Calculated properties

Q: What does DFT-PBE give for Fe2Co3Pt3 (P-4m2) (+2.4% uniaxial strain along [001], other dimensions held)?
A: The mean nearest-neighbour (NN) spacing is 2.629 Å, the minimum first-shell distance around Co is 2.622 Å and the largest Co–ligand distance in the first coordination shell is 2.731 Å.

Q: What does DFT-PBE give for Ga2Pb (Fd-3m) (on the lattice of Au2Pb)?
A: The mean nearest-neighbour (NN) spacing is 3.040 Å and the average nearest-neighbor distance at the 6-coordinate Ga site is 2.874 Å.

Q: What does DFT-PBEsol give for In2Co3S2 (#166) (+0.75% shear strain between [0001] and [11-20])?
A: The mean nearest-neighbour (NN) spacing is 2.283 Å, the minimum first-shell distance around In is 2.620 Å and the largest In–ligand distance in the first coordination shell is 2.702 Å.

Q: What does DFT-PBEsol give for copper(I) gallium oxide (#160) (+3% biaxial strain in the (0001) plane, other dimensions held)?
A: The mean nearest-neighbour (NN) spacing is 1.929 Å, the minimum first-shell distance around Cu is 1.984 Å and the largest Cu–ligand distance in the first coordination shell is 1.984 Å.

Q: What does DFT-PBE give for VTi2ZrC4 (#47) (-3.6% biaxial strain in the (001) plane, other dimensions held)?
A: The mean nearest-neighbour (NN) spacing is 2.100 Å, the minimum first-shell distance around Ti is 2.117 Å and the largest Ti–ligand distance in the first coordination shell is 2.193 Å.

Q: What does PBE+D3(BJ) give for GaIn3Se2S2 (#156) (+3% biaxial strain in the (0001) plane, other dimensions held)?
A: The mean nearest-neighbour (NN) spacing is 2.585 Å, the minimum first-shell distance around S is 2.479 Å and the largest S–ligand distance in the first coordination shell is 2.565 Å.

Q: What does PBE+D3(BJ) give for WNbS3Te (#25) (+2.4% uniaxial strain along [001], other dimensions held)?
A: The mean nearest-neighbour (NN) spacing is 2.477 Å, the minimum first-shell distance around Te is 2.724 Å and the largest Te–ligand distance in the first coordination shell is 2.791 Å.

Q: What does DFT-PBEsol give for SnHfO4 (#65) (on the lattice of GeSnO4)?
A: The mean nearest-neighbour (NN) spacing is 1.974 Å and the average nearest-neighbor distance at the 6-coordinate Hf site is 1.993 Å.